Computed values

Calculations on Pt on Ge's site in diamond-cubic Ge (space group Fd-3m) (at the measured lattice, charge -1, spin 1/2, about Cs symmetry, nucleus: Ge with 4 Ge at 2.44 to 2.45 Å, 4.02 Å from the atom with the most spin, mean of 2 alike) with DD-PBE0 on HSE06 geometries (remark: sensitive to the k-mesh; rough, as it's sensitive to the k-mesh; the isotropic part lacks core polarization) yield a ⁷³Ge Fermi contact hyperfine interaction of -16.9 MHz and a ⁷³Ge dipolar hyperfine constant T (A∥ = a_iso + 2T) of -2.15 MHz.